Computed values

compound & system & functional & net charge of the adsorbed species by Bader analysis [e] & ΔΦ (after minus before adsorption) [eV] & highest-frequency harmonic mode of the adsorbate [1/cm] \\
\hline
CO2 on CO-precovered Ir(111) (7.8 CO/nm²) & 1.03 nm² cell & rev-vdW-DF2 & -0.01 & -0.01 & 2354 \\